DFT results

| Compound | Symmetry | System | Theory | Result |
|---|---|---|---|---|
| ilmenite sodium metaantimonate | R-3 | - | r2SCAN meta-GGA | electronic permittivity by r2SCAN 3.10 |
| CaTh4(AsO4)6 | P1 | - | r2SCAN meta-GGA | density 5.61 g/cm³; energy above competing phases 3 meV/atom; cohesive energy 5.66 eV/atom |
| Ti10BSb6 | P-31m | - | r2SCAN meta-GGA | calculated band gap 0.00 eV |
| Pt5Ga3 | Cmmm | - | r2SCAN meta-GGA | energy of formation -0.59 eV per atom |
| CuHgBeAlTe4 (102) | I-4 | - | r2SCAN+rVV10 | surface energy 0.45 J/m² |
| Mn2GaCrS4 | P2_1/m | - | r2SCAN meta-GGA | volume 21.0 Å³ per atom |
| Li2Zn2GaAlAs4 | I-42m | - | r2SCAN meta-GGA | bulk modulus 64 GPa |
| NiPSe | P213 | (100) surface, slab: large | r2SCAN meta-GGA | adsorption energy of COOH by r2SCAN -0.74 eV; adsorption energy of HCOO by r2SCAN -0.93 eV; adsorption energy of COOH less that of HCOO by r2SCAN 0.18 eV |